Calculated properties

Calculations on Ca₃Y (Pm3̄m, no. 221) with HSE12 (remark: without LO-TO splitting) yield a top zone-centre optical mode of 178 cm-1.
With r²SCAN, we obtain for Ag₂CdSnS₄ (Pm, no. 6) a mean bond length at the S site for 4-fold coordination of 2.531 Å.
Calculations on LaNi2As2 (I4/mmm) with r²SCAN yield a computed energy gap of 0.00 eV.
With PBEsol+DMFT, we obtain for Ta₂FeCoCu₄ (Cmmm, no. 65) a maximum PM-phase persistent d-shell moment of 0.141 μB, a largest unscreened (instantaneous) d-shell local moment of 1.727 μB and a QP mass enhancement of 1.095.
With PET-MAD-S 1.6 (machine-learned potential), we obtain for AuAgCl₆ (R3̄, no. 148) a Hill shear modulus of 11.28 GPa, an E_Hill of 28.74 GPa, a c11 of 30.82 GPa, a c12 of 6.79 GPa, a c13 of 21.30 GPa and a c33 of 52.97 GPa.
Calculations on orthorhombic SiS₂ (Ibam, no. 72) with LDA yield a computed energy gap of 2.53 eV.
Calculations on SnTe₂ (P2₁/c, no. 14) with rVV10 yield a density of electronic states g(E) within roughly 0.4 eV on either side of the Fermi level of 0.306 states/eV per atom.
Calculations on ordered YSc₀.₅In₀.₅N₂ (Pmmm, no. 47) with MACE-MPA-0 (machine-learned potential) yield a compression modulus of 159 GPa.
With r²SCAN-L, we obtain for Ta2Os (P-3m1) a ΔEf of -0.34 eV atom⁻¹.
With PBEsol, we obtain for RuSi2 (I4/mcm) (on the lattice of CoSi2) (remark: without LO-TO splitting) a top zone-centre optical mode of 544 cm-1.
With HSE06, we obtain for BaCaS2 (R-3m) a computed energy gap of 3.06 eV.
Calculations on GeCO₂Cl (C2/m, no. 12) (lattice parameters set to PbCO₂Cl values) with PBEsol yield a computed energy gap of 2.22 eV.
With r²SCAN+D3(BJ), we obtain for AuH₄WNS₄ (I4̄, no. 82) a ΔEf of -0.45 eV atom⁻¹.
With PBEsol, we obtain for EuIrCuZn (R3m, no. 160) a lowest optical phonon frequency at Γ (imaginary shown as negative) of 69.39 cm-1.
With LDA, we obtain for NaRhBr6 (R-3) a density of electronic states g(E) within roughly 0.2 eV on either side of the Fermi level of 0.934 states/eV per atom.
With r²SCAN, we obtain for Al₃BN₄ (P4̄3m, no. 215) a lowest optical phonon frequency at Γ (imaginary shown as negative) of 350.2 cm-1.